Computed values

1. amorphous-phase InGaZnO4, O atom (neighbours Zn at 2.02 Å (which has 4 O), In at 2.13 Å (5 O), In at 2.14 Å (6 O), In at 2.27 Å (6 O)), defect-free, quenched sample 2, 1 eV broadening, energy scale calibrated to ZnO's measured peak: LAK with a full core hole on r2SCAN geometries (remark: not checked against measurements; a learned potential made the glass) cross section at the 1st of 5 maxima in the O K-edge NEXAFS spectrum 0.95 Mb, peak absorption cross section at the oxygen K edge (2nd peak out of 5) 0.85 Mb, O K-edge NEXAFS cross section at the 3rd of 5 maxima 0.91 Mb, absolute height of the 4th of 5 oxygen K-edge XAS peaks 0.41 Mb, absolute height of the 5th of 5 oxygen K-edge XAS peaks 0.36 Mb
2. OH-terminated amorphous SiO2 (4.1 OH nm⁻²), reaction OH* + Si(nBu)(OH)3 → C4H11O3Si* + H2O (Si(nBu)(OH)3 = butyltrihydroxysilane), 1.45 nm² cell: r2SCAN+rVV10 (remark: one patch of a glass that a learned potential made; the reference surface relaxed to a lower form; the slab has a lower form) qB(reacting Si, TS) from Bader charge analysis 3.35 e
3. nitrogen impurity at the (10-11)[1-210] symmetric tilt boundary in hexagonal close-packed ruthenium, one solute atom per 0.66 nm²: DFT (r2SCAN) (remark: this method missed its lab check) E_seg at the most stable segregation site, relative to an interstitial site in bulk Ru (negative if bound) -0.69 eV
4. monoclinic hafnia, H interstitial defect neighboring a Zr-for-Hf substitution (H(i)–Zr(Hf)), charge +1, atom: O with 1 H at 0.98 Å, 2 Hf at 2.18 to 2.19 Å and 1 Zr at 2.30 Å, 1.0 Å from the defect: PBEsol ΔSCF on r2SCAN geometries (remark: such values missed their lab check) O 1s binding energy shift with respect to the corresponding site in the pristine bulk 2.31 eV, O 1s core-level binding energy shift relative to the average over O sites in the perfect crystal 2.07 eV